Simulation summary

We ran r²SCAN + T-matrix and Boltzmann transport on B on In's site in ZnInGaO4 (R3m) (ordered model, charge +3, 1 unpaired electron, B relaxed off the site, no free-carrier scattering, averaged over directions) (remark: this method missed its lab check on dopants that give free carriers; the defect's scattering is probably a little low; leaves out scattering by the defect's spin or reorientation; the real, disordered material conducts heat much less well) and found that its lattice thermal conductivity (LTC) with 1 × 10^17 defects/cm^3 at T = 300 K is 24.0 W m-1 K-1, its lattice thermal conductivity (LTC) with 1 × 10^18 defects/cm^3 at T = 300 K is 23.7 W m-1 K-1, its κL at 300 K with 1 × 10¹⁹ defects/cm³ is 22.0 W m-1 K-1, its κL at 300 K with 1 × 10²⁰ defects/cm³ is 14.7 W m-1 K-1 and its kL (300 K, defect conc. 1e21 cm⁻³) is 6.26 W m-1 K-1. We ran PBEsol (partly with r²SCAN force constants) + T-matrix and Boltzmann transport on the point defect Al_C in 4H-silicon carbide (4H, hexagonal C site, q=+4, 1 unpaired e⁻, Al in a vacancy–interstitial-like position, free-carrier scattering neglected, orientation average) (remark: the same calculation in r2SCAN missed its lab check on dopants that give free carriers; the defect's scattering is probably a little low; leaves out scattering by the defect's spin or reorientation; rough, as its electronic state depends on the k-points; sensitive to a small gap between the defect's levels) and found that its lattice thermal conductivity (LTC) with 1 × 10^17 defects/cm^3 at T = 300 K is 420 W m-1 K-1, its lattice thermal conductivity (LTC) with 1 × 10^18 defects/cm^3 at T = 300 K is 385 W m-1 K-1, its κL at 300 K with 1 × 10¹⁹ defects/cm³ is 265 W m-1 K-1 and its κL at 300 K with 1 × 10²⁰ defects/cm³ is 118 W m-1 K-1. We ran r²SCAN + T-matrix and Boltzmann transport on a vanadium-for-Si substitution in β-silicon nitride (q = +1, defect density 1×10²⁰ cm⁻³, without phonon-carrier scattering, orientational average) (remark: this method missed its lab check on dopants that give free carriers; the defect's scattering is probably a little low; this method makes the pure crystal's conductivity far too high) and found that its LTC at 300 K with a 20 nm boundary MFP is 19.7 W m-1 K-1, its LTC at 300 K with a 100 nm boundary MFP is 41.6 W m-1 K-1 and its LTC at 300 K with a 1000 nm boundary MFP is 79.0 W m-1 K-1. When the point defect Ce_Zn in B4 zinc oxide (charge state +2, free-carrier scattering neglected, defect concentration 1 × 10²⁰ cm⁻³) is calculated with HSE06 (partly with r²SCAN force constants) + T-matrix and Boltzmann transport (remark: the same calculation in r2SCAN missed its lab check on dopants that give free carriers; the defect's scattering is probably a little low), the in-plane (⊥ c) lattice thermal conductivity at 300 K is 24.7 W m-1 K-1 and the lattice thermal conductivity along the c axis at 300 K is 23.9 W m-1 K-1.